GeHf3O8 in C2, no. 5 ([001]–[010] shear strain: +2.25%) was studied in DFT-PBEsol (remark: doubtful), where its directionally averaged hole effective mass (harmonic mean) equals 1.903 m0. GeHf2O6 in C222, no. 21 ((100) in-plane biaxial strain of +2%) was studied in DFT-PBE (remark: doubtful), where its directionally averaged hole effective mass (harmonic mean) equals 2.779 m0. Within r2SCAN+D3(BJ), ordered In0.75Ga0.25Se0.75S0.25 in P3m1, no. 156 is found to have a directionally averaged hole effective mass (harmonic mean) of 0.270 m0. Within DFT (r2SCAN), ZrGeSiO6 in P2 (remark: doubtful) is found to have a directionally averaged hole effective mass (harmonic mean) of 2.717 m0. Within r2SCAN+SOC, Li7BiO6 in R3, no. 146 (remark: doubtful) is found to have a directionally averaged hole effective mass (harmonic mean) of 3.429 m0. ordered Hf0.5Zr0.5O2 in P2_1/m, no. 11 (uniaxial strain ∥ [100]: +1%, transverse dimensions constant) was studied in DFT (LDA) (remark: doubtful), where its directionally averaged hole effective mass (harmonic mean) equals 1.198 m0. ordered Zr0.5Ti0.5O2 in I-4m2, no. 119 was studied in WC, where its directionally averaged hole effective mass (harmonic mean) equals 2.652 m0. Sc2GaN3 in Cm was studied in DFT-PBEsol, where its directionally averaged hole effective mass (harmonic mean) equals 0.457 m0. Within DFT (LDA), In5Cl9 in R-3c, no. 167 (at 6 GPa) is found to have a directionally averaged hole effective mass (harmonic mean) of 1.292 m0. Within revPBE, KTlAl2F8 in Cmmm (+2% biaxial strain in the (001) plane) is found to have a directionally averaged hole effective mass (harmonic mean) of 1.436 m0. GeSiN2O in Cc was studied in DFT (LDA) (remark: doubtful), where its directionally averaged hole effective mass (harmonic mean) equals 4.778 m0. InGaScAlO6 in Cm, no. 8 ((001) in-plane biaxial strain of +1.5%) was studied in DFT-PBEsol (remark: doubtful), where its directionally averaged hole effective mass (harmonic mean) equals 3.008 m0.